Computed values

loss of one H atom from adsorbed NH3 to the Ru(0001) surface, leaving NH2* and H*, at a CH2CHCH2 precoverage of 2.9 per nm², supercell area of 1.02 nm²; harmonic transition-state theory on RPBE//rev-vdW-DF2; log10 of the forward rate constant in s⁻¹ (200 °C): 3.7; log10 of the forward rate constant in s⁻¹ (300 °C): 5.4; log10 of the forward rate constant in s⁻¹ (400 °C): 6.6; log10 of the backward rate constant in s⁻¹ (300 °C, per site at unit coverages): 3.0
Si2Cl6 decomposition (Si2Cl6* → 2 SiCl3*) on Co/Si-terminated CoSi(100) predosed with 3.4 PF3 per nm², supercell area of 1.17 nm²; r2SCAN+rVV10//rev-vdW-DF2 (remark: the same calculation in rev-vdW-DF2 missed its lab check on clean surfaces' barriers; the barrier may be far too high, as the path may not begin at the reactant's lowest pose; the slab's lower magnetic state isn't used; further bonds break past the saddle); activation barrier from the adsorbed reactant: 2.03 eV; energy of the transition state relative to the gas-phase reactant: 0.80 eV; energy of the transition state less that on the clean surface, both relative to the gas: 2.31 eV
a-SiO2 with a surface fluorine concentration of 4.1 at./nm², etch step (*O)SiF3 + ClF3(g) → *OClF2 + SiF4(g) (ClF3 breaking the last Si-O back bond; once the site has reacted with 2 HF), at the silicon atom originally bound to fluorine at 1.56, 1.57 and 1.57 Å and to oxygen at 1.60 Å, with the 1.60 Å bond being cleaved, 1.45 nm² slab model; r2SCAN+rVV10 (remark: not checked against measurements; a better way to the gas may need less; one patch of a glass that a learned potential made; one site of one small amorphous model; the surface is metastable, as it has a lower form); desorption energy of the gaseous product: 0.38 eV
amorphous InGaZnO4 with 6.9 OH per nm², band of the O-H stretch of weakly hydrogen-bonded OH bonded to two Zn (one mode per cell) at the reacting site after the step O-H* + SiH3(NiPr2) → O-SiH3* + HNiPr2, 1.2 nm² cell; PBEsol (remark: such values missed their lab check in r2SCAN+rVV10; one small patch, and a learned potential made the glass; the product may have lower forms); harmonic wavenumber: 3485 cm-1
HCOOH on clean GaAs(110), adsorbed without dissociation, 0.74/nm²; r2SCAN+rVV10 (remark: this method missed its lab check); adsorption energy (negative if bound): -0.92 eV
otherwise H-passivated Si(001)-(2 × 1) surface, reaction GeCl3* + H* → GeCl2* + HCl(g) (elimination from an adsorbed fragment; the group's Cl leaves with the other site's H) at the two atoms of one dimer (Si-GeCl3 and Si-H), cell area 2.36 nm²; transition-state theory on HSE06-D3(BJ)//r2SCAN+rVV10 (remark: not checked against measurements; the products lie above the transition state; the saddle may be that of another motion); log10 of the rate constant of crossing the barrier in s⁻¹ (400 °C): -6.0; log10 of the rate constant of crossing the barrier in s⁻¹ (600 °C): -1.4; log10 of the rate constant of crossing the barrier in s⁻¹ (800 °C): 1.6; log10 of the rate constant of crossing the barrier in s⁻¹ (1000 °C): 3.6
AlGaSb2 [P-4m2, no. 115], Si_Ga, chemically ordered alloy, elemental reservoirs (Δμ_i = 0 for all species); HSE06 (remark: not checked against measurements); formation energy with Fermi level in mid gap: 1.15 eV; most stable charge with Fermi level in mid gap: 1 e; formation energy with Fermi level at valence band top (charge +1): 0.60 eV; formation energy with Fermi level at valence band top (charge 0): 1.64 eV
amorphous In-Ga oxide (In:Ga = 2:1), O atom (neighbours In at 2.11 Å (which has 6 O), In at 2.13 Å (5 O), In at 2.23 Å (5 O), In at 2.25 Å (6 O)), defect-free, quenched sample 5; HSE06 ΔSCF on r2SCAN geometries (remark: not checked against measurements; a learned potential made the glass); core-level O 1s binding-energy shift (relative to its element's mean in the defect-free film): 0.02 eV
methyl-terminated OSG (SiCOH) with Me/Si = 1.0 (Si22C22O33H66 cell), reaction Si-CH3 + HBr → Si-Br + CH4 of one molecule with one Si-CH3 bond, one site picked for a low-lying TS, d(Si–C) = 1.85 Å, attacked Si bound to 2 O + 2 C, leaving C to 3 H + 1 Si, ∠Si–C–X = 111°, 111°, 113°; r2SCAN+rVV10 (remark: barely checked against measurements; the glass is a bond-switching model; probably about 0.2 eV too low, to judge by coupled cluster on molecules); transition-state energy (relative to the free gas and the empty glass): 0.98 eV; activation barrier (from the molecule's lowest state beside the bond): 1.31 eV
fluorinated monoclinic ZrO2(-111), with 18.0 F per nm², reaction Zr* + 4 F* + 2 HCl(g) → Zr vacancy + ZrF2Cl2(g) + 2 HF(g) at a top Zr atom (originally bonded to 6 F; already out on the surface, 6.4 Å from its lattice site), in a rebuilt form of the surface, 1.33 nm² cell; HSE06-D3(BJ)//r2SCAN+rVV10 (remark: r2SCAN+rVV10 missed its lab check on which materials etch; the surface has many rebuilt forms, and lower ones may exist; the surface is metastable, as it has a lower form); overall reaction energy per atom removed: 2.75 eV
cyclo[CCCHCHCH](a) → CHCHCCCH(a) step on a CoSi2(110) slab with mixed Co–Si termination; rev-vdW-DF2 (remark: this method missed its lab check; the surface itself rearranges; the barrier may be far too high, as the path may not begin at the reactant's lowest pose); activation barrier from the adsorbed reactant: 1.93 eV
Mo(CH2CHCHCH2)3* + O* → Mo(CH2CHCHCH2)2* + CH2CHCH(CH2)O* on Mo(110) predosed to 9.1 O per nm², supercell area of 1.75 nm²; harmonic transition-state theory on optB88-vdW//rev-vdW-DF2 (remark: the same calculation in rev-vdW-DF2 missed its lab check on clean surfaces' barriers; the barrier may be too high, as the path starts above the reactants' lowest state; the layer rearranges into a higher form than its reference, and a lower one may exist; only an estimate, as no saddle converged; may be too fast, as any rise to the separated fragments isn't counted); log10 of the forward rate constant in s⁻¹ (200 °C, per site at unit coverages): -20.1; log10 of the forward rate constant in s⁻¹ (300 °C, per site at unit coverages): -13.9; log10 of the forward rate constant in s⁻¹ (400 °C, per site at unit coverages): -9.5
short-circuited NbN(111)/Al0.86Sc0.14N(0001)/NbN(111) capacitor with a wurtzite film and Nb-terminated electrodes, 8 cation layers thick, ordered alloy with minority cations in zigzag chains, rock-salt NbN strained to match the film, abrupt interfaces, single domain; spin-polarized r2SCAN+rVV10 on geometries relaxed without spin (remark: the same calculation in HSE06 missed its lab check); electron barrier (interface that the polarization points away from): 1.07 eV; electron barrier (interface that the polarization points toward): 2.08 eV; hole barrier (interface that the polarization points away from): 2.89 eV; hole barrier (interface that the polarization points toward): 1.88 eV
alpha-quartz GeO2 [P3121, no. 152], Ti_Ge, charge +1, spin 1/2, about C1 symmetry, nucleus: Ge with 4 O at 1.73 to 1.75 Å, 3.64 Å from the atom with the most spin; PBEsol on HSE06 geometries (remark: a lower, rearranged state exists; the isotropic part lacks core polarization); isotropic ⁷³Ge hyperfine coupling a: 1.31 MHz; axial ⁷³Ge hyperfine coupling b (A∥ = a + 2b): -0.06 MHz
Cl interstitial in 3:1:1 (In:Ga:Zn) amorphous In-Ga-Zn oxide, site-averaged value; DD-PBE0 + transition-state theory with r2SCAN prefactors (remark: a learned potential made the glass; not checked against measurements; a lower hop is often missed; one hop doesn't show how mobile it is); log10 of the lowest-barrier hop's rate per second (charge -1, Cl moves to another place, at 100 °C): -0.9; log10 of the lowest-barrier hop's rate per second (charge -1, Cl moves to another place, at 250 °C): 3.0; log10 of the lowest-barrier hop's rate per second (charge -1, Cl moves to another place, at 400 °C): 5.2
S adsorbed on Si/Ti-terminated TiSi(210), axes b < c < a, 1.0 S atoms/nm², most stable site; r2SCAN+rVV10 on rescaled rev-vdW-DF2 geometries (remark: the same calculation in rev-vdW-DF2 missed its lab check on pure metals); adsorption energy (S taken from gaseous H2S minus H2, negative if exothermic): -2.03 eV
gaseous Ti(N(CH3)2)2(C2H5)Cp; ωB97X-D3(BJ); dipole moment: 1.19 D
amorphous oxide with a metal composition of In:Ga:Zn = 3:2:1, Ga atom (neighbours O at 1.85, 1.85, 1.86 and 1.89 Å; nearest metal Ga at 3.21 Å; 2.63 Å from the defect) at interstitial H (charge +1; as a hydroxyl; nearest metals Zn at 2.4 Å, In at 2.5 Å, Zn at 2.5 Å, Ga at 2.6 Å and Zn at 2.7 Å); r²SCAN (remark: not checked against measurements; a learned potential made the glass; without the cell's charged background, about 0.2 eV higher per unit of positive charge; with the core hole its sign may differ); initial-state Ga 1s binding-energy shift (relative to its element's mean in the defect-free film): 0.28 eV; initial-state Ga 1s binding-energy shift (relative to the same atom without the defect): 0.36 eV
CdF2(111), reaction Cd(NH3)* + 2 F* → Cd vacancy + CdF2(NH3)(g) at a top Cd atom (originally bonded to 7 F), 1.50 nm² cell; rev-vdW-DF2//r2SCAN+rVV10 (remark: not checked against measurements); desorption energy of the etch product: 4.08 eV
amorphous oxide with a metal composition of In:Ga:Zn = 2:1:2, O atom (bonded to 3 In and 1 Zn; 2.52 Å from the defect) at interstitial H (charge -1; as H on metal; nearest metals In at 1.8 Å, In at 2.2 Å, Ga at 2.7 Å, Zn at 2.8 Å and Ga at 2.9 Å); HSE06 on r2SCAN geometries (remark: such values missed their lab check; a learned potential made the glass; usually not the lowest form at this charge; the sign means little, as η is near 1); quadrupole coupling C_Q of ¹⁷O: 1.74 MHz
SnS-type single-layer PbGeSSe (top sublayer Ge + S, bottom sublayer Pb + Se), nonpolar reference, fully relaxed; r²SCAN (remark: not checked against measurements); energy relative to the polar form: 306.25 meV per 4-atom cell
Ca-substituted InP (F-43m, In-site dopant fraction 6.25%, dopant concentration 1.2×10²¹ cm⁻³), without spin-orbit coupling, r2SCAN+rVV10 cell size and shape kept as before doping, periodically spaced neutral dopants; LAK on r2SCAN geometries (remark: not checked against measurements); shift of the valence band edge on doping (aligned at the host's cores): 0.034 eV; spectral weight kept by the valence band edge: 94 %; share of the valence band edge on Ca: 2.8 %; shift of the conduction band edge on doping (aligned at the host's cores): 0.175 eV; spectral weight kept by the conduction band edge: 91 %; share of the conduction band edge on Ca: 0.2 %
thermal ALD Ni2Al3 on an Al-terminated Ni2Al3 (10-11) substrate, with a Ni(C5H4C2H5)2 dose followed by an AlH(CH3)2 dose, doses: 10 Pa for 2 s then 100 Pa for 10 s, with 5 s purges; a mean-field microkinetic model on RPBE//rev-vdW-DF2 (worse than guessing on published processes) (remark: this model missed its lab check; the model has no sink for the precursor's carbon, so any that stays limits growth; the cycles deposit an excess of the co-reactant's metal, with solid Al4C3 favoured; the co-reactant alone keeps depositing its own metal; not yet steady); net Al growth per cycle (200 °C): 23000 atoms/nm²; net Ni growth per cycle (200 °C): 0.00 atoms/nm²
wurtzite AlN [P63mc], vanadium (V, which isn't a vacancy) on Al's site, in its lowest form at each charge; HSE06 (remark: not checked against measurements); lowest principal value of the elastic dipole (positive if it expands the crystal) (charge +2, Fermi level at the valence band top): -4.5 eV; middle principal value of the elastic dipole (positive if it expands the crystal) (charge +2, Fermi level at the valence band top): -4.5 eV; highest principal value of the elastic dipole (positive if it expands the crystal) (charge +2, Fermi level at the valence band top): 11.3 eV